First-principles data

AlMn<sub>3</sub>Cr<sub>2</sub> in P4/mmm | r2SCAN meta-GGA | lattice constant a 2.809 Å | unit-cell edge length c 8.530 Å | ρ<sub>calc</sub> 7.298 g cm⁻³ | average nearest-neighbor distance 2.397 Å | shortest Cr–neighbor distance in the first coordination shell 2.349 Å | maximum first-shell Cr–neighbour separation r<sub>max</sub> 2.453 Å